Simulation summary

Calculations on an O atom (neighbours In at 2.11 Å (which has 6 O), In at 2.12 Å (4 O), Zn at 2.13 Å (4 O), In at 2.28 Å (3 O); 3.35 Å from the defect) at an O vacancy (charge 0; the missing O was bonded to 3 In; nearest metals In at 1.3 Å, In at 1.9 Å, In at 2.5 Å, In at 3.6 Å and In at 3.6 Å) in amorphous mixed oxide of indium, gallium and zinc in the atomic proportions 10:1:1 (1 eV broadening, energy scale calibrated to ZnO's measured peak) with LAK with a full core hole on r2SCAN geometries (remark: not checked against measurements; a learned potential made the glass; includes a lasting rearrangement of the glass) yield an absolute height of the 1st of 2 peaks in the oxygen K-edge absorption spectrum of 1.08 Mb and an O K-edge XANES peak height (absolute cross section, 2nd of 2 peaks) of 0.67 Mb. With r2SCAN meta-GGA, we obtain for an O vacancy with one H inside, in amorphous GaZnO (cation ratio Ga:Zn = 5:1) (charge +1, with H bonded to Ga at 1.56 Å, Zn at 2.11 Å, and 2.54 Å from the nearest O) (remark: a learned potential made the glass; this method's wavenumbers just missed their lab check) a highest-frequency H vibrational mode (harmonic) of 1906 cm⁻¹ and a H Bader charge of -0.41 e. With r2SCAN+rVV10, we obtain for a single Mo adatom on the Cu_0.75Au_0.25 top layer of Cu(100) (remark: not checked against measurements; the adatom is metastable, as it's lower once it enters or rearranges the surface; the added element's arrangement is assumed) an activation energy for adatom hopping along the easiest direction of 0.413 eV and an activation barrier for atomic exchange between the adatom and the surface layer of 0.627 eV. With RPBE//rev-vdW-DF2, we obtain for the surface reaction C2H6_ads → C2H5_ads + H_ads on NiAl(110), Al/Ni termination a transition-state energy relative to the gas-phase reactant of 1.76 eV. With r2SCAN+rVV10, we obtain for the reaction HfCp(NMe2)3 → C11H22HfN3* + H* (by C-H scission; HfCp(NMe2)3 = (cyclopentadienyl)tris(dimethylamido)hafnium) at a full inhibitor layer of C6H6 (bound by C6H6 → C6H5* + ½ H2; 2.7 per nm²), less one molecule per cell, on clean W(110) (1.48 nm² cell) a Bader partial charge on the reacting W atom in the transition-state structure of 0.21 e, a Bader partial charge on the reacting C atom in the transition-state structure of -0.43 e and a Bader partial charge on the reacting H atom in the transition-state structure of -0.10 e. Calculations on an MFM capacitor at V = 0 (film: Pca21 ZrO2 (001), both electrodes: Mo (110)) (6 cation planes thick, bcc Mo strained to fit the film, abrupt single-domain model, polarization counted from cubic fluorite, at the interface that the polarization points toward) with r2SCAN+rVV10 (remark: not checked against measurements; the film reconstructed here) yield an area-normalised count of contacts from film oxygen to electrode molybdenum of 11.3 per nm², a shortest distance from a film oxygen atom to an electrode molybdenum atom of 2.08 Å, an average contact length d_avg from oxygen in the film to molybdenum in the electrode of 2.16 Å, an area-normalised count of contacts from film zirconium to electrode molybdenum of 27.5 per nm², a shortest distance from a film zirconium atom to an electrode molybdenum atom of 2.79 Å and an average contact length d_avg from zirconium in the film to molybdenum in the electrode of 3.23 Å. With DFT-LDA, we obtain for ZrO2 in the polar orthorhombic Pca2_1 phase ((111) film at +2% biaxial strain) (remark: not checked against measurements) an orientationally averaged static dielectric constant, clamped cell of 26.9, a static dielectric constant perpendicular to the film plane at constant strain of 25.9, an orientationally averaged ε∞ of 5.50, an εaa(0) at fixed strain, a being the long axis of 22.5, a low-frequency dielectric constant along [010], clamped cell of 29.5 and a polar-axis (c) static dielectric constant, strain-clamped of 28.8. Calculations on an In atom (bonded to 4 O; to 5 O without the defect; 2.48 Å from the defect) at an O vacancy (charge +2; the missing O was bonded to 2 In, 1 Ga and 1 Zn; nearest metals In at 2.4 Å, In at 2.5 Å, Zn at 2.5 Å, Ga at 2.9 Å and Ga at 3.4 Å) in a-InGaZnO4 model prepared by cooling at 3 K/ps with LAK on r2SCAN geometries (remark: such values missed their lab check, which had only other elements; a learned potential made the glass) yield a ¹¹⁵In C_Q of 312 MHz. With DFT (PBEsol), we obtain for adsorbed atomic O on the (0001) surface of Ru [P63/mmc] (unreconstructed, with the B step (close-packed, with a triangular microfacet), on the vicinal (01-19) surface with terraces 10.5 Å wide on average, between A and B steps in turn, one O per 8.1 Å of step, with O at the step, bonded to 2 Ru of the step's edge) (remark: converged only to about 0.04 eV) a work function change relative to the clean surface of 0.18 eV. Calculations on Sc,Ta-codoped polar orthorhombic Hf0.5Zr0.5O2 (Pca2₁) with 6.25% Sc and 6.25% Ta on the cation sites (stress-free, one quasi-random Hf14Zr14Sc2Ta2O64 cell, uniform polarization reversal with the polar and spacer layers swapping roles) with DFT-LDA (remark: not checked against measurements; another path to the same state is lower) yield an activation barrier for ferroelectric switching of 133.4 meV per formula unit. Calculations on Si–O bond cleavage in Si(OH)3-OGe(OH)3 (a cluster model of SiGe oxide) by HF and H3O⁺ in aqueous solution (3 further explicit waters, etchant at 1 mol/L, its parts already together, associative path) with ωB97M-V/SMD//B3LYP-D4 (remark: this method missed its lab check; in ωB97M-V/SMD it lies below a neighboring minimum, so is no barrier from that side) yield a Gibbs free energy of the second transition state (H transfer) relative to the separated reactants at 25 °C of 24.7 kJ mol⁻¹. With rev-vdW-DF2, we obtain for a bilayer of H-WSTe (S-W-Te from the bottom) on MoSe2 in AbA BcB stacking (sites lettered from the bottom, anions in capitals, strained to a common lattice) (remark: not checked against measurements) a calculated bandgap energy of 0.6 eV. With r2SCAN ΔSCF, we obtain for an In atom (neighbours O at 2.04, 2.11, 2.13, 2.16, 2.17 and 2.54 Å; nearest metal Zn at 3.16 Å; 3.64 Å from the defect) at an O vacancy (charge +2; the missing O was bonded to 1 In and 2 Ga; nearest metals Ga at 2.3 Å, In at 2.5 Å, Ga at 2.6 Å, In at 3.1 Å and In at 3.6 Å) in amorphous mixed oxide of indium, gallium and zinc in the atomic proportions 2:1:1 (remark: not checked against measurements; a learned potential made the glass; without the cell's charged background, about 0.2 eV higher per unit of positive charge) an In 3d XPS binding energy shift vs. the mean over In atoms in the defect-free film of -0.77 eV. With LAK on r2SCAN geometries, we obtain for an O atom (bonded to 2 In, 1 Ga and 1 Zn; 3.73 Å from the defect) at interstitial H (charge +1; as a hydroxyl; nearest metals Ga at 2.5 Å, In at 2.6 Å, Zn at 2.7 Å, Ga at 2.9 Å and Ga at 3.3 Å) in amorphous mixed oxide of indium, gallium and zinc in the atomic proportions 1:3:2 (remark: such values missed their lab check; a learned potential made the glass; the sign means little, as η is near 1) a ¹⁷O quadrupole coupling constant (C_Q) of 1.50 MHz. With CCSD(T)//ωB97X-D3(BJ), we obtain for dissociative electron attachment to gas-phase Sr(O2CH) giving O2CH⁻ and Sr (remark: not checked against measurements) a thermochemical onset at 0 K of 1.22 eV. With transition-state theory on HSE06-D3(BJ)//r2SCAN+rVV10, we obtain for the reaction O-[C8H11O2Si]* + MoO2Cl2 → O-MoOCl2(O[C8H11O2Si])* at a full inhibitor layer of trimethoxy(phenyl)silane (bound by SiPh(OMe)3 + H* → SiC8H11O2* + CH4O; 2.1 per nm²) on amorphous SiO2 surface bearing 4.1 OH groups per nm² (1.45 nm² cell, gas at 10 Pa) (remark: not checked against measurements; one patch of a glass that a learned potential made; the product can fall back, so it assumes a further step that takes 1 s; the slab has a lower form; with estimated vibrations) a log10 of the net rate per site in s⁻¹ at 250 °C, for this reaction in the absence of competing ones of -8.2, a log10 of the net rate per site in s⁻¹ at 400 °C, for this reaction in the absence of competing ones of -8.6 and a log10 of the net rate per site in s⁻¹ at 550 °C, for this reaction in the absence of competing ones of -9.5. With r2SCAN with HSE06 band edges, we obtain for a substitutional potassium atom (K_C) in C (carbon) [Fd-3m] (with the pure elements as reservoirs) (remark: not converged with the cell's size; not checked against measurements) a defect formation energy with EF halfway between the VBM and CBM of 19.51 eV and a thermodynamically stable charge state at EF = E_VBM + Eg/2 of 0.00 e. With PBE0-D3(BJ)/SMD//B3LYP-D4 with 12 explicit outer waters, we obtain for the aqueous equilibrium [Cu(H2O)4]⁺ + C6H15NO3 ⇌ [Cu(C6H15NO3)(H2O)]⁺ + 3 H2O (ligand, in any protonation state: triethanolamine) (remark: the same calculation in ωB97M-V/SMD missed its lab check; the method's mean absolute error on like measurements is 2.2 log units) a log stability constant (log₁₀ K) at 25 °C of 7.2. With ωB97M-V/SMD//B3LYP-D4, we obtain for the aqueous oxidation of the Ge-H bond of GeH(SiH3)F-H (a cluster model of SiGe) by H2O2 (3 further explicit waters, etchant at 1 mol/L, multistep oxidation) (remark: this method missed its lab check; probably too high, as this functional overestimates saddles with a long O-O bond; ωB97M-V's barriers for Ge and SiGe are far above those from measured etch rates) a Gibbs free energy barrier at 25 °C (largest rise from the reactants or any preceding minimum) of 140.9 kJ mol⁻¹, a common logarithm of the transition-state theory (TST) rate per bond per second in 1 molar etchant at 25 °C of -11.9 and a base-10 logarithm of the second-order rate constant per bond in L/(mol·s) from the Eyring equation at 25 °C and infinite dilution of -11.9. Calculations on the gas-phase dissociative ionization e⁻ + BF3(SMe2) → BF2(SMe2)⁺ + F + 2 e⁻ with r2SCAN-D4//ωB97X-D3(BJ) (remark: not checked against measurements) yield a thermochemical onset at 0 K of 12.40 eV. With HSE06 on r2SCAN+rVV10 geometries, we obtain for zinc blende ZnO with uncompensated vacancies on 2.08% of the O sites (stress-free, Zn48O47 cell) (remark: not checked against measurements) a ΔE relative to wurtzite of 21.7 meV per formula unit. Calculations on an isolated 0.69 nm thick (110) slab of Al1 Pt1 [P2_13] (12 atomic layers, both faces Al-terminated and cut 0.65 Å above the next Al/Pt layer, 300 K, current along [1-10]) with RPBE on rescaled r2SCAN geometries (remark: not checked against measurements) yield a ballistic conductance per unit width of 5.17 G₀/nm, an area-specific ballistic conductance G_bal/A of 0.573 ×10¹⁵ S/m², a conductance per unit cross section relative to bulk in the ballistic limit of 2.54 and a σ/σ_bulk (same constant τ) of 1.84. Calculations on gaseous La(OMe)2 (name: dimethoxolanthanum) with binary-encounter-Bethe (BEB) theory on Hartree-Fock orbitals with an ωB97M-V threshold (remark: not checked against measurements; Hartree-Fock's electronic state may differ from DFT's) yield a maximum of the total ionization cross section σ_ion(E) for electron collisions of 15.0 Å² and an E(σ_max) for electron-impact ionization of 70 eV. With PBEsol on rescaled r2SCAN geometries (VASP), we obtain for As on Al's site at the intrinsic stacking fault on (111) in AlP [F-43m] (charge 0) (remark: not checked against measurements) an E_seg at the site nearest the fault plane, negative for binding of -0.147 eV.